First-principles data

the gas-phase dissociation Ru(allyl)(cod) → Ru(cod) + allyl (cod: 1,5-cyclooctadiene) was studied in B2GP-PLYP-D3(BJ)//ωB97X-D3(BJ) (remark: not checked against measurements), where its bond strength (BDE, 0 K) equals 2.77 eV.
A Zn atom (bonded to 4 O; 3.10 Å from the defect) at an O vacancy holding one H (charge -1; as H on metal; the missing O was bonded to 2 In and 2 Zn; nearest metals Zn at 1.8 Å, In at 2.0 Å, In at 2.3 Å, Zn at 2.4 Å and Zn at 3.3 Å) in amorphous oxide of In and Zn in the atomic ratio 1:3 was studied in r²SCAN (remark: such values missed their lab check; a learned potential made the glass; it may ionize in a larger cell; metals trap two of the electrons, and in HSE06 such forms are almost never as stable as charge +1), where its C_Q(⁶⁷Zn) equals 17.3 MHz and its quadrupole asymmetry parameter η equals 0.73.
Within r²SCAN+rVV10//rev-vdW-DF2, NO adlayer on Si-terminated C54-TiSi2(111) (1.36 nm² surface supercell) (remark: not checked against measurements; may be too high, as it was run without spin) is found to have an average binding energy per adsorbate at 0.7 per nm², with negative meaning bound of -2.57 eV, an average binding energy per adsorbate at 2.9 per nm², with negative meaning bound of -2.55 eV and an average binding energy per adsorbate at 4.4 per nm², with negative meaning bound of -2.50 eV.
An O atom (of a hydroxyl; neighbours In at 2.13 Å (which has 6 O), In at 2.25 Å (6 O), In at 2.34 Å (6 O); H at 1.008 Å; 1.01 Å from the defect) at interstitial H (charge +1; as a hydroxyl; nearest metals Zn at 2.2 Å, In at 2.6 Å, In at 2.7 Å, In at 2.8 Å and In at 2.9 Å) in amorphous In-Ga-Zn oxide (In:Ga:Zn = 10:1:1) (1 eV broadening, energy scale calibrated to ZnO's measured peak) was studied in r²SCAN with half a core hole (remark: such values missed their lab check; a learned potential made the glass), where its O K-edge absorption onset at a cross section of 0.25 Mb equals 533.12 eV, its O K-edge absorption centroid position in the 528–548 eV window equals 540.12 eV, its O K-edge XANES peak energy (peak 1 of 2) equals 534.8 eV and its position of the 2nd of 2 oxygen K-edge absorption peaks equals 541.7 eV.
Within HISS, an N vacancy near the interface of SiO2 on GaN(1-100) (1.8 Å into the GaN from interface 2, at a site bonded to 4 Ga, Fermi level at the VBM of GaN, against N2 molecules) (remark: one site in one model; the defect moves or rebonds away from this site; a charge may be bound only by the small cell; not checked against measurements) is found to have an E^f (q = +2) of -1.53 eV.
Within r²SCAN+rVV10, H2O adsorbed on GaN(10-10) whose surface Ga and N atoms each bind a single F and a single H, respectively (molecular adsorption, coverage 1.01 nm⁻²) is found to have a surface distortion energy of 0.07 eV, an energy cost of distorting the adsorbate from its free geometry to its adsorbed geometry of 0.01 eV, an adsorbate-slab interaction energy, excluding deformation energies of -0.81 eV, an E_ads,nl (nonlocal dispersion part of the adsorption energy) of -0.11 eV, a change in zero-point energy upon adsorption of 0.07 eV and a highest adsorbate harmonic frequency of 3872 1/cm.
Within LAK on r²SCAN geometries, an O atom (bonded to 2 In, 1 Ga and 1 Zn at 1.89 to 2.27 Å) in InGaZnO4 in the amorphous phase (pristine, quenched model 7) (remark: such values missed their lab check; a learned potential made the glass) is found to have a ¹⁷O QCC (C_Q) of -1.56 MHz.
H_i defect in amorphous Ga-Zn oxide, cation ratio Ga:Zn = 1:5 (Fermi level at the conduction band edge, relative to ½H2) was studied in HSE (remark: a learned potential made the glass; the activation energy is too high, to judge by measurements), where its std. dev. over samples of the combined lowest formation energy and long-range migration barrier, charge +1 equals 0.08 eV.